Ca4AsNSe (I4mm); DFT (r2SCAN); F<sub>vib</sub> including zero-point energy at 50 K 36 meV atom⁻¹; F<sub>vib</sub> including zero-point energy at 100 K 32 meV atom⁻¹; F<sub>vib</sub> including zero-point energy at 200 K 13 meV atom⁻¹; F<sub>vib</sub> including zero-point energy at 298 K -15 meV atom⁻¹; F<sub>vib</sub> including zero-point energy at 600 K -145 meV atom⁻¹; F<sub>vib</sub> including zero-point energy at 1000 K -377 meV atom⁻¹
MgMn<sub>5</sub>Se<sub>6</sub> (C2/m); DFT (r2SCAN); F<sub>vib</sub> including zero-point energy at 50 K 24 meV atom⁻¹; F<sub>vib</sub> including zero-point energy at 100 K 19 meV atom⁻¹; F<sub>vib</sub> including zero-point energy at 200 K -3 meV atom⁻¹; F<sub>vib</sub> including zero-point energy at 298 K -38 meV atom⁻¹; F<sub>vib</sub> including zero-point energy at 600 K -187 meV atom⁻¹; F<sub>vib</sub> including zero-point energy at 1000 K -444 meV atom⁻¹
Sc<sub>3</sub>CrO<sub>6</sub> (R-3); r2SCAN+U; F<sub>vib</sub> including zero-point energy at 50 K 72 meV atom⁻¹; F<sub>vib</sub> including zero-point energy at 100 K 72 meV atom⁻¹; F<sub>vib</sub> including zero-point energy at 200 K 66 meV atom⁻¹; F<sub>vib</sub> including zero-point energy at 298 K 54 meV atom⁻¹; F<sub>vib</sub> including zero-point energy at 600 K -18 meV atom⁻¹; F<sub>vib</sub> including zero-point energy at 1000 K -169 meV atom⁻¹
Y<sub>4</sub>Fe<sub>3</sub>B<sub>6</sub> (C2/m); DFT (r2SCAN); F<sub>vib</sub> including zero-point energy at 50 K 70 meV atom⁻¹; F<sub>vib</sub> including zero-point energy at 100 K 68 meV atom⁻¹; F<sub>vib</sub> including zero-point energy at 200 K 58 meV atom⁻¹; F<sub>vib</sub> including zero-point energy at 298 K 41 meV atom⁻¹; F<sub>vib</sub> including zero-point energy at 600 K -47 meV atom⁻¹; F<sub>vib</sub> including zero-point energy at 1000 K -219 meV atom⁻¹
BaPdF4 (I4/mcm); DFT (r2SCAN); F<sub>vib</sub> including zero-point energy at 50 K 42 meV atom⁻¹; F<sub>vib</sub> including zero-point energy at 100 K 38 meV atom⁻¹; F<sub>vib</sub> including zero-point energy at 200 K 21 meV atom⁻¹; F<sub>vib</sub> including zero-point energy at 298 K -6 meV atom⁻¹; F<sub>vib</sub> including zero-point energy at 600 K -128 meV atom⁻¹; F<sub>vib</sub> including zero-point energy at 1000 K -348 meV atom⁻¹
thenardite-type Ag<sub>2</sub>SO<sub>4</sub>; DFT (r2SCAN); F<sub>vib</sub> including zero-point energy at 50 K 71 meV atom⁻¹; F<sub>vib</sub> including zero-point energy at 100 K 66 meV atom⁻¹; F<sub>vib</sub> including zero-point energy at 200 K 48 meV atom⁻¹; F<sub>vib</sub> including zero-point energy at 298 K 23 meV atom⁻¹; F<sub>vib</sub> including zero-point energy at 600 K -90 meV atom⁻¹; F<sub>vib</sub> including zero-point energy at 1000 K -293 meV atom⁻¹
BaBAsS4 (Pnma); r2SCAN+rVV10; F<sub>vib</sub> including zero-point energy at 50 K 48 meV atom⁻¹; F<sub>vib</sub> including zero-point energy at 100 K 44 meV atom⁻¹; F<sub>vib</sub> including zero-point energy at 200 K 27 meV atom⁻¹; F<sub>vib</sub> including zero-point energy at 298 K 0.0 meV atom⁻¹; F<sub>vib</sub> including zero-point energy at 600 K -121 meV atom⁻¹; F<sub>vib</sub> including zero-point energy at 1000 K -339 meV atom⁻¹
Na<sub>2</sub>Mn<sub>3</sub>Cl<sub>8</sub> (R-3m); r2SCAN+U; F<sub>vib</sub> including zero-point energy at 50 K 28 meV atom⁻¹; F<sub>vib</sub> including zero-point energy at 100 K 24 meV atom⁻¹; F<sub>vib</sub> including zero-point energy at 200 K 4 meV atom⁻¹; F<sub>vib</sub> including zero-point energy at 298 K -28 meV atom⁻¹; F<sub>vib</sub> including zero-point energy at 600 K -167 meV atom⁻¹; F<sub>vib</sub> including zero-point energy at 1000 K -412 meV atom⁻¹
EuPtSi (P2<sub>1</sub>3); DFT (r2SCAN); F<sub>vib</sub> including zero-point energy at 50 K 30 meV atom⁻¹; F<sub>vib</sub> including zero-point energy at 100 K 24 meV atom⁻¹; F<sub>vib</sub> including zero-point energy at 200 K 0.0 meV atom⁻¹; F<sub>vib</sub> including zero-point energy at 298 K -35 meV atom⁻¹; F<sub>vib</sub> including zero-point energy at 600 K -183 meV atom⁻¹; F<sub>vib</sub> including zero-point energy at 1000 K -439 meV atom⁻¹
AsSe2 (C2); r2SCAN+rVV10; F<sub>vib</sub> including zero-point energy at 50 K 25 meV atom⁻¹; F<sub>vib</sub> including zero-point energy at 100 K 19 meV atom⁻¹; F<sub>vib</sub> including zero-point energy at 200 K -7 meV atom⁻¹; F<sub>vib</sub> including zero-point energy at 298 K -43 meV atom⁻¹; F<sub>vib</sub> including zero-point energy at 600 K -198 meV atom⁻¹; F<sub>vib</sub> including zero-point energy at 1000 K -463 meV atom⁻¹
InSn<sub>2</sub>Se<sub>4</sub> (I-42d); r2SCAN+rVV10; F<sub>vib</sub> including zero-point energy at 50 K 19 meV atom⁻¹; F<sub>vib</sub> including zero-point energy at 100 K 11 meV atom⁻¹; F<sub>vib</sub> including zero-point energy at 200 K -18 meV atom⁻¹; F<sub>vib</sub> including zero-point energy at 298 K -59 meV atom⁻¹; F<sub>vib</sub> including zero-point energy at 600 K -230 meV atom⁻¹; F<sub>vib</sub> including zero-point energy at 1000 K -515 meV atom⁻¹
RuB2 (Pmmn); DFT (r2SCAN); F<sub>vib</sub> including zero-point energy at 50 K 88 meV atom⁻¹; F<sub>vib</sub> including zero-point energy at 100 K 88 meV atom⁻¹; F<sub>vib</sub> including zero-point energy at 200 K 83 meV atom⁻¹; F<sub>vib</sub> including zero-point energy at 298 K 72 meV atom⁻¹; F<sub>vib</sub> including zero-point energy at 600 K 9 meV atom⁻¹; F<sub>vib</sub> including zero-point energy at 1000 K -127 meV atom⁻¹
Ba<sub>3</sub>Sc<sub>2</sub>O<sub>5</sub>S (P4/mmm); DFT (r2SCAN); F<sub>vib</sub> including zero-point energy at 50 K 48 meV atom⁻¹; F<sub>vib</sub> including zero-point energy at 100 K 45 meV atom⁻¹; F<sub>vib</sub> including zero-point energy at 200 K 30 meV atom⁻¹; F<sub>vib</sub> including zero-point energy at 298 K 6 meV atom⁻¹; F<sub>vib</sub> including zero-point energy at 600 K -106 meV atom⁻¹; F<sub>vib</sub> including zero-point energy at 1000 K -312 meV atom⁻¹
YCoO3 (Pnma); r2SCAN+U; F<sub>vib</sub> including zero-point energy at 50 K 71 meV atom⁻¹; F<sub>vib</sub> including zero-point energy at 100 K 70 meV atom⁻¹; F<sub>vib</sub> including zero-point energy at 200 K 64 meV atom⁻¹; F<sub>vib</sub> including zero-point energy at 298 K 50 meV atom⁻¹; F<sub>vib</sub> including zero-point energy at 600 K -26 meV atom⁻¹; F<sub>vib</sub> including zero-point energy at 1000 K -182 meV atom⁻¹
WRu<sub>3</sub> (P6<sub>3</sub>/mmc); DFT (r2SCAN); F<sub>vib</sub> including zero-point energy at 50 K 31 meV atom⁻¹; F<sub>vib</sub> including zero-point energy at 100 K 29 meV atom⁻¹; F<sub>vib</sub> including zero-point energy at 200 K 11 meV atom⁻¹; F<sub>vib</sub> including zero-point energy at 298 K -16 meV atom⁻¹; F<sub>vib</sub> including zero-point energy at 600 K -145 meV atom⁻¹; F<sub>vib</sub> including zero-point energy at 1000 K -375 meV atom⁻¹
TeSeO<sub>4</sub> (Cc); DFT (r2SCAN); F<sub>vib</sub> including zero-point energy at 50 K 62 meV atom⁻¹; F<sub>vib</sub> including zero-point energy at 100 K 59 meV atom⁻¹; F<sub>vib</sub> including zero-point energy at 200 K 46 meV atom⁻¹; F<sub>vib</sub> including zero-point energy at 298 K 25 meV atom⁻¹; F<sub>vib</sub> including zero-point energy at 600 K -76 meV atom⁻¹; F<sub>vib</sub> including zero-point energy at 1000 K -265 meV atom⁻¹
CuSe<sub>6</sub>F<sub>2</sub> (P-1); r2SCAN+rVV10; F<sub>vib</sub> including zero-point energy at 50 K 29 meV atom⁻¹; F<sub>vib</sub> including zero-point energy at 100 K 23 meV atom⁻¹; F<sub>vib</sub> including zero-point energy at 200 K -1 meV atom⁻¹; F<sub>vib</sub> including zero-point energy at 298 K -36 meV atom⁻¹; F<sub>vib</sub> including zero-point energy at 600 K -186 meV atom⁻¹; F<sub>vib</sub> including zero-point energy at 1000 K -444 meV atom⁻¹
CdI2-type HfSe<sub>2</sub>; r2SCAN+rVV10; F<sub>vib</sub> including zero-point energy at 50 K 25 meV atom⁻¹; F<sub>vib</sub> including zero-point energy at 100 K 20 meV atom⁻¹; F<sub>vib</sub> including zero-point energy at 200 K -3 meV atom⁻¹; F<sub>vib</sub> including zero-point energy at 298 K -37 meV atom⁻¹; F<sub>vib</sub> including zero-point energy at 600 K -185 meV atom⁻¹; F<sub>vib</sub> including zero-point energy at 1000 K -441 meV atom⁻¹
KLi<sub>3</sub>B<sub>4</sub>O<sub>8</sub> (R-3); DFT (r2SCAN); F<sub>vib</sub> including zero-point energy at 50 K 108 meV atom⁻¹; F<sub>vib</sub> including zero-point energy at 100 K 107 meV atom⁻¹; F<sub>vib</sub> including zero-point energy at 200 K 102 meV atom⁻¹; F<sub>vib</sub> including zero-point energy at 298 K 91 meV atom⁻¹; F<sub>vib</sub> including zero-point energy at 600 K 31 meV atom⁻¹; F<sub>vib</sub> including zero-point energy at 1000 K -98 meV atom⁻¹
Ba2Bi2O2Se3 (C2/m); r2SCAN+rVV10; F<sub>vib</sub> including zero-point energy at 50 K 28 meV atom⁻¹; F<sub>vib</sub> including zero-point energy at 100 K 22 meV atom⁻¹; F<sub>vib</sub> including zero-point energy at 200 K -3 meV atom⁻¹; F<sub>vib</sub> including zero-point energy at 298 K -39 meV atom⁻¹; F<sub>vib</sub> including zero-point energy at 600 K -191 meV atom⁻¹; F<sub>vib</sub> including zero-point energy at 1000 K -451 meV atom⁻¹
L12-ordered CuAu<sub>3</sub>; DFT (r2SCAN); F<sub>vib</sub> including zero-point energy at 50 K 16 meV atom⁻¹; F<sub>vib</sub> including zero-point energy at 100 K 8 meV atom⁻¹; F<sub>vib</sub> including zero-point energy at 200 K -23 meV atom⁻¹; F<sub>vib</sub> including zero-point energy at 298 K -66 meV atom⁻¹; F<sub>vib</sub> including zero-point energy at 600 K -242 meV atom⁻¹; F<sub>vib</sub> including zero-point energy at 1000 K -537 meV atom⁻¹
SrBiF<sub>7</sub> (P2<sub>1</sub>/m); DFT (r2SCAN); F<sub>vib</sub> including zero-point energy at 50 K 48 meV atom⁻¹; F<sub>vib</sub> including zero-point energy at 100 K 45 meV atom⁻¹; F<sub>vib</sub> including zero-point energy at 200 K 30 meV atom⁻¹; F<sub>vib</sub> including zero-point energy at 298 K 7 meV atom⁻¹; F<sub>vib</sub> including zero-point energy at 600 K -105 meV atom⁻¹; F<sub>vib</sub> including zero-point energy at 1000 K -310 meV atom⁻¹
SnBr2 (Pnma); r2SCAN+rVV10; F<sub>vib</sub> including zero-point energy at 50 K 14 meV atom⁻¹; F<sub>vib</sub> including zero-point energy at 100 K 5 meV atom⁻¹; F<sub>vib</sub> including zero-point energy at 200 K -29 meV atom⁻¹; F<sub>vib</sub> including zero-point energy at 298 K -74 meV atom⁻¹; F<sub>vib</sub> including zero-point energy at 600 K -259 meV atom⁻¹; F<sub>vib</sub> including zero-point energy at 1000 K -564 meV atom⁻¹
La2Cu2O5 (P42/m); DFT (r2SCAN); F<sub>vib</sub> including zero-point energy at 50 K 53 meV atom⁻¹; F<sub>vib</sub> including zero-point energy at 100 K 51 meV atom⁻¹; F<sub>vib</sub> including zero-point energy at 200 K 40 meV atom⁻¹; F<sub>vib</sub> including zero-point energy at 298 K 20 meV atom⁻¹; F<sub>vib</sub> including zero-point energy at 600 K -78 meV atom⁻¹; F<sub>vib</sub> including zero-point energy at 1000 K -267 meV atom⁻¹
AgScCr<sub>2</sub>O<sub>8</sub> (I-4m2); DFT (r2SCAN); F<sub>vib</sub> including zero-point energy at 50 K 70 meV atom⁻¹; F<sub>vib</sub> including zero-point energy at 100 K 68 meV atom⁻¹; F<sub>vib</sub> including zero-point energy at 200 K 57 meV atom⁻¹; F<sub>vib</sub> including zero-point energy at 298 K 38 meV atom⁻¹; F<sub>vib</sub> including zero-point energy at 600 K -55 meV atom⁻¹; F<sub>vib</sub> including zero-point energy at 1000 K -233 meV atom⁻¹
In<sub>3</sub>AlO<sub>6</sub> (R-3); DFT (r2SCAN); F<sub>vib</sub> including zero-point energy at 50 K 68 meV atom⁻¹; F<sub>vib</sub> including zero-point energy at 100 K 66 meV atom⁻¹; F<sub>vib</sub> including zero-point energy at 200 K 59 meV atom⁻¹; F<sub>vib</sub> including zero-point energy at 298 K 44 meV atom⁻¹; F<sub>vib</sub> including zero-point energy at 600 K -38 meV atom⁻¹; F<sub>vib</sub> including zero-point energy at 1000 K -202 meV atom⁻¹
ThOS (P4/nmm); DFT (r2SCAN); F<sub>vib</sub> including zero-point energy at 50 K 45 meV atom⁻¹; F<sub>vib</sub> including zero-point energy at 100 K 43 meV atom⁻¹; F<sub>vib</sub> including zero-point energy at 200 K 29 meV atom⁻¹; F<sub>vib</sub> including zero-point energy at 298 K 6 meV atom⁻¹; F<sub>vib</sub> including zero-point energy at 600 K -104 meV atom⁻¹; F<sub>vib</sub> including zero-point energy at 1000 K -309 meV atom⁻¹
Mg<sub>2</sub>MnNbO<sub>6</sub> (P1); r2SCAN+U; F<sub>vib</sub> including zero-point energy at 50 K 71 meV atom⁻¹; F<sub>vib</sub> including zero-point energy at 100 K 70 meV atom⁻¹; F<sub>vib</sub> including zero-point energy at 200 K 64 meV atom⁻¹; F<sub>vib</sub> including zero-point energy at 298 K 50 meV atom⁻¹; F<sub>vib</sub> including zero-point energy at 600 K -25 meV atom⁻¹; F<sub>vib</sub> including zero-point energy at 1000 K -181 meV atom⁻¹
Sr<sub>6</sub>N<sub>2</sub>Te<sub>3</sub> (I4/mmm); r2SCAN+rVV10; F<sub>vib</sub> including zero-point energy at 50 K 27 meV atom⁻¹; F<sub>vib</sub> including zero-point energy at 100 K 21 meV atom⁻¹; F<sub>vib</sub> including zero-point energy at 200 K -3 meV atom⁻¹; F<sub>vib</sub> including zero-point energy at 298 K -39 meV atom⁻¹; F<sub>vib</sub> including zero-point energy at 600 K -191 meV atom⁻¹; F<sub>vib</sub> including zero-point energy at 1000 K -451 meV atom⁻¹
Be<sub>2</sub>GeSiN<sub>4</sub> (I-4); DFT (r2SCAN); F<sub>vib</sub> including zero-point energy at 50 K 110 meV atom⁻¹; F<sub>vib</sub> including zero-point energy at 100 K 109 meV atom⁻¹; F<sub>vib</sub> including zero-point energy at 200 K 107 meV atom⁻¹; F<sub>vib</sub> including zero-point energy at 298 K 100 meV atom⁻¹; F<sub>vib</sub> including zero-point energy at 600 K 53 meV atom⁻¹; F<sub>vib</sub> including zero-point energy at 1000 K -58 meV atom⁻¹
Cd<sub>2</sub>Sn<sub>2</sub>Sb<sub>3</sub>As (C2); r2SCAN+rVV10; F<sub>vib</sub> including zero-point energy at 50 K 21 meV atom⁻¹; F<sub>vib</sub> including zero-point energy at 100 K 13 meV atom⁻¹; F<sub>vib</sub> including zero-point energy at 200 K -15 meV atom⁻¹; F<sub>vib</sub> including zero-point energy at 298 K -55 meV atom⁻¹; F<sub>vib</sub> including zero-point energy at 600 K -221 meV atom⁻¹; F<sub>vib</sub> including zero-point energy at 1000 K -501 meV atom⁻¹
alpha-CsCl; r2SCAN+rVV10; F<sub>vib</sub> including zero-point energy at 50 K 15 meV atom⁻¹; F<sub>vib</sub> including zero-point energy at 100 K 6 meV atom⁻¹; F<sub>vib</sub> including zero-point energy at 200 K -27 meV atom⁻¹; F<sub>vib</sub> including zero-point energy at 298 K -72 meV atom⁻¹; F<sub>vib</sub> including zero-point energy at 600 K -255 meV atom⁻¹; F<sub>vib</sub> including zero-point energy at 1000 K -557 meV atom⁻¹